Simulation summary

| compound | system | functional | remark | result |
|---|---|---|---|---|
| TiN (100), bare | reaction [C4H7O2]* + MoO2Cl2 → Cl* + [C4H7O2]MoO2Cl* at a full inhibitor layer of butanoic acid (bound by nPrCOOH → C4H7O2* + ½ H2; 5.6 per nm²), less one molecule per cell,, slab cell with a surface area of 1.78 nm² | rev-vdW-DF2//r2SCAN+rVV10 | not checked against measurements; in the adsorbed product the ligand only bridges to the surface | adsorbed-product state energy with respect to the isolated reactants -1.49 eV |
| amorphous HfO2 with 6.7 OH/nm² | reaction O-H* + Hf(NEtMe)4 → O-Hf(NEtMe)3* + HNEtMe (Hf(NEtMe)4 = tetrakis(ethylmethylamido)hafnium) at a full inhibitor layer of (dimethylamino)trimethylsilane (bound by SiMe3(NMe2) + H* → SiC3H9* + C2H7N; 2.5 per nm²), lateral cell area 1.19 nm², under 10 Pa of gas | transition-state theory on rev-vdW-DF2//r2SCAN+rVV10 | not checked against measurements; a surface atom is drawn up, over an unknown barrier; one patch of a glass that a learned potential made; other bonds change too; with estimated vibrations | common logarithm of k_des in s⁻¹ for the volatile product at 250 °C 11.9 |
| amorphous SiO2 with 4.1 OH per nm² | reaction O-[C3H9Si]* + Ru(EtCp)(NC4H4) → O-Ru(NC4H4)* + [C3H9Si]EtCp (Ru(EtCp)(NC4H4) = (ethylcyclopentadienyl)(pyrrolyl)ruthenium) at a full inhibitor layer of (dimethylamino)trimethylsilane (bound by SiMe3(NMe2) + H* → SiC3H9* + C2H7N; 2.8 per nm²), less one molecule per cell,, 1.45 nm² cell | optB88-vdW//r2SCAN+rVV10 | not checked against measurements; a higher saddle may lie on the way; from a constrained structure, not a true saddle; one patch of a glass that a learned potential made; the slab has a lower form | ETS relative to the separated reactants 2.94 eV; activation energy Ea referenced to the adsorbed state 3.91 eV |